At the GAM level, In5GaP6 [C2/m] shows a calculated band gap of 0.00 eV. At the DFT-r2SCAN level, Ta4FeCu3 [Pmmm] (on the lattice of Hf4FeCu3) shows a calculated band gap of 0.00 eV. At the DFT-HSE06 level, BAl3P4 [Amm2] shows a calculated band gap of 1.66 eV. According to AK13, SrCaFeN2 [C2/m] (-0.75% uniaxial strain along [100]) has a calculated band gap of 0.87 eV. At the DFT (LDA) level, B27 titanium monosilicide (+1.5% shear strain between [010] and [001]) shows a calculated band gap of 0.00 eV. In experiments on unstrained TiSi (Pnma), the band gap is 0 eV (metallic, no gap). At the DD-RSH-CAM level, Sn2Ge3O8 [C2/m] shows a calculated band gap of 5.19 eV. At the HSEsol level, 3R beta-CuCNS (-2% biaxial strain in the (10-10) plane) shows a calculated band gap of 3.26 eV. Experimentally, CuCNS (β, R3m) has an optical gap of 3.6 eV (p-type, absorption edge at 345 nm, diffuse reflectance). According to vdW-DF3-opt1, ordered Ge0.5Si0.5O2 [Cmmm] has a calculated band gap of 3.20 eV. According to PBE0, Li2CaPbCl6 [R3] (+3% uniaxial strain along [0001]) has a calculated band gap of 6.06 eV. At the DFT (LDA) level, K4WO5 [I4] (+1% biaxial strain in the (110) plane) shows a calculated band gap of 2.97 eV. According to DFT-r2SCAN, MnAlSbS [R3m] (remark: not the ground state) has a calculated band gap of 0.62 eV. According to optB86b-vdW, lanthanum antimonide [P4/mmm] has a calculated band gap of 0.00 eV. When LaSb (NaCl type, Fm-3m) is measured, the band gap is 0 eV (a metal, no gap). According to DSH+SOC, ordered PbS0.25Se0.5Te0.25 [R3m] (R3m order with 20% unlike pairs) has a calculated band gap of 0.16 eV. According to DFT-HSE06, LiCa2AgCl6 [R3] has a calculated band gap of 5.27 eV. According to rMS-RPBEl, Ba3As2N [P-62m] has a calculated band gap of 0.38 eV. According to DFT (LDA), Pt4AuNi5 [P4/mmm] has a calculated band gap of 0.00 eV. At the WC level, NiCuAl4 [P3m1] (-3% biaxial strain in the (10-10) plane) shows a calculated band gap of 0.00 eV. According to GAM, Au2SiO3 [P21/m] has a calculated band gap of 1.13 eV. According to GW (G0W0@HSE06), Sr3WO6 [C2/m] has a calculated band gap of 5.04 eV. At the DFT-HSE06 level, Al3Mo2Cu [P4/mmm] (on the lattice of Ti3Mo2Cu) (remark: doubtful: the cell isn't fully relaxed) shows a calculated band gap of 0.00 eV. According to GW (G0W0@HSE06), hexagonal strontium nickelate (at 3 GPa) (remark: doubtful: the differences between the cells may be largely numerical noise or rounding) has a calculated band gap of 3.77 eV. According to DFT-PBEsol, ordered BaS0.5Te0.5 [P4/nmm] has a calculated band gap of 1.62 eV. At the HISS level, CaCo2Ge2 [I4/mmm] (on the lattice of CaCo2Sn2) shows a calculated band gap of 0.00 eV. At the TASK level, MnLi2SiTe4 [I-42m] (on the lattice of MgLi2SiTe4) shows a calculated band gap of 1.81 eV.